Simulation summary

We ran DFT-r2SCAN on Si: silicon with 3 B added and 1 Si removed, in charge state −1, structure 55c7c5 and found that its energy relative to the starting structure is -1.00 eV.

When a crystal of SnS grown at anion share 1 and a temperature of 680 °C, with sodium doping of 10^19 per cm³ is calculated with our DFT code (r2SCAN), the log₁₀ of the hole density in cm⁻³ is 20.38, the log10 of the number of compensating elementary charges per cm³ is 14.96, the log₁₀(solubility/cm⁻³) is 20.71 and the dopant supersaturation is -0.457 eV.

We ran DFT-PBE on the Th2Sn(10-12) surface (space group P6_3/mmc, hexagonal) and found that its E_surf is 1.1 J m-2.

We ran DFT-r2SCAN on CsAlTiO4 (space group F-43m, cubic) and found that its average volume per atom is 20 Å³/atom.

When SrSnS2 (space group P2_1/c, monoclinic) is calculated with DFT-HSE06, the computed lowest direct bandgap is 2.00 eV.

We ran rev-vdW-DF2 on Cu2HfCl6 (space group P-3) and found that its average volume per atom is 23 Å³/atom.

When the Ir3Pt/Ir(111) surface is calculated with RPBE with the computational hydrogen electrode, the ORR overpotential is 0.909 V.

When CaNi2Ga (space group Fm-3m, cubic) is calculated with DFT-r2SCAN, the mass density is 6.27 g/cm3, the energy relative to competing phases is 299 meV/atom, the energy of cohesion is 3.64 eV per atom and the density of states at the Fermi level is 0.71 per eV per atom.

When GdFeBr (space group P-3m1, trigonal) is calculated with r2SCAN+rVV10, the E_exf is 14.7 meV/Å².

When Na2ThAs2 (space group P6_3/mmc, hexagonal) is calculated with DFT-r2SCAN, the E_form is -0.9 eV per atom.

When CaPtBe (space group I4_1md, tetragonal) is calculated with r2SCAN+rVV10, the computed E_g is 0.0 eV.

We ran DFT-r2SCAN on the IrPt5Sn2(112) surface (space group I4mm, tetragonal) and found that its E_surf is 1.3 J m-2.

We ran r2SCAN+rVV10 on the lanthanum dihydride(0001) surface (space group P3m1, trigonal) and found that its E_surf is 0.7 J m-2.

When LaPtGe2 (space group Immm) is calculated with DFT-r2SCAN, the E_form is -1.0 eV per atom.

We ran DFT-PBEsol on Ag3-capped Co2 on Pt and found that its E_strain (magnet + cap) is 1.80 J m-2.

We ran our DFT code (PBEsol) on GaN: GaN with 1 Mg, 2 O and 1 H added, and 1 N removed, in charge state −2, structure cdf3bb and found that its energy relative to the starting structure is -2.25 eV.

We ran DFT-r2SCAN on AcAlO3 (space group Pm-3m) and found that its average volume per atom is 12 Å³/atom.

We ran r2SCAN+rVV10 on BaAc2Pd2Pt (space group Cmcm) and found that its net magnetization is 0.0 Bohr magnetons per atom.

We ran r2SCAN+rVV10 on the (001) surface of BaCaSbH (space group P4/nmm) and found that its valence band maximum below the vacuum level is 2.6 eV.

When AlSb on +0%-strained GaInPSb (cation first) is calculated with VASP (LAK) (remark: positive if it keeps its carrier in the second material), the VBM offset is -0.00234 eV and the conduction band edge offset is 0.760 eV.

We ran DFT-r2SCAN on Ag5Au3Sn4O12 (space group P-62m, hexagonal) and found that its average volume per atom is 15 Å³/atom.

When RbLi3SiO4 (space group R-3, rhombohedral) is calculated with a learned potential, on a structure that the potential relaxed and DFT didn't, the volume after relaxation with a machine-learning interatomic potential instead of DFT is 12.34 Å³/atom, the MLIP formation energy (MLIP-relaxed structure, no DFT relaxation) is -2.496 eV per atom and the machine-learned force field energy above the hull of competing phases (MLFF-optimised geometry, not optimised by DFT) is 101 meV/atom.

We ran DFT-HSE06 on KNaBa2V2O8 (space group P-3m1, trigonal) and found that its computed E_g is 5.4 eV.

When SrPb2O2Cl2 (space group C2/m) is calculated with HSE06+D3, the computed lowest direct bandgap is 3.45 eV, the mass density is 6.18 g/cm3 and the energy relative to competing phases is 33 meV/atom.